Calculated properties

TM gives Sr3Ga3Ge2TaO14 (space group P321, No. 150) ((0001) plane strained biaxially by +3%) an electron band mass of 0.39 m_e.

hybrid DFT (HSE06) gives ZnN6 (space group C2, No. 5) ((010) in-plane biaxial strain of +2.4%, no out-of-plane cell relaxation) (remark: doubtful) an electron band mass of 1.57 m_e.

DFT-PBEsol predicts that CsRbZnFeH6 (space group P3m1, No. 156) (remark: doubtful) has an electron band mass of 1.05 m_e.

DFT (r2SCAN) predicts that Hg3Zn2S5 (space group I-4m2, No. 119) has an electron band mass of 0.08 m_e.

GLLB-SC gives MgBeGe2P4 (space group I-4) (remark: doubtful) an electron band mass of 0.48 m_e.

rev-vdW-DF2 predicts that N (space group P42/mnm) has an electron band mass of 1.40 m_e.

hybrid DFT (HSE06) gives NaAs3O4I2 (space group Amm2, No. 38) (at p = 2 GPa) an electron band mass of 0.32 m_e.

SCAN predicts that Hf3ZrO8 (space group P-4m2) has an electron band mass of 1.02 m_e.

PBEsol+SOC predicts that C14H22CuN4 (space group P-1, No. 2) (at p = 0.5 GPa) (remark: doubtful) has an electron band mass of 4.52 m_e.

SG4 predicts that Ba3Ti2O7 (space group Imm2, No. 44) ((010) plane strained biaxially by -3%) has an electron band mass of 0.58 m_e.

DFT (r2SCAN) gives Al2GeSe (space group I-42d, No. 122) ((001) in-plane biaxial strain of -2.4%, no out-of-plane cell relaxation) an electron band mass of 0.32 m_e.

HLE16 predicts that SnGeSSe (space group Pm, No. 6) has an electron band mass of 0.37 m_e.

mTASK gives C18H18Br2N2O2 (space group P-1, No. 2) (at p = 2 GPa) (remark: doubtful) an electron band mass of 3.46 m_e.

HSE06+D3 gives C18H8S4 (space group P21/c) an electron band mass of 2.06 m_e.

mBEEF gives RaAg2SiS4 (space group I222, No. 23) an electron band mass of 0.31 m_e.

DFT-PBEsol gives MgSb2O6 (space group P-31m) an electron band mass of 0.29 m_e.

DFT (r2SCAN) gives NaBaHgBi (space group F-43m, No. 216) ((111) in-plane biaxial strain of +1.5%, no out-of-plane cell relaxation) (remark: doubtful) an electron band mass of 0.20 m_e.

MGGAC predicts that rhombohedral sulfur ((0001) plane strained biaxially by +1.5%) (remark: doubtful) has an electron band mass of 1.48 m_e.

DFT (r2SCAN) predicts that MgSc2Se2Te2 (space group C2, No. 5) has an electron band mass of 1.30 m_e.

DFT-PBEsol predicts that Cs2MoOCl5 (space group I4mm, No. 107) has an electron band mass of 1.80 m_e.

PBEsol+D3(BJ) gives C32H22CuN8O4S4 (space group P1) (remark: doubtful: the gap is so narrow that the bands may be inverted) an electron band mass of 2.84 m_e.

DFT-PBEsol gives SnSi3O8 (space group C2, No. 5) ((001) plane strained biaxially by +1.5%) an electron band mass of 0.77 m_e.

hybrid DFT (HSE06) gives Ba4Al6O12Te (space group I-43m) an electron band mass of 0.38 m_e.

DFT (r2SCAN) predicts that RbK4CuAs2 (space group R-3m, No. 166) (lattice fixed to that of RbK4CuSb2) has an electron band mass of 0.20 m_e.